Calculated properties

ZrAuZn₂ in Fm3̄m, no. 225, with the lattice vectors of TiAuZn₂ by WC -> calculated band gap 0.00 eV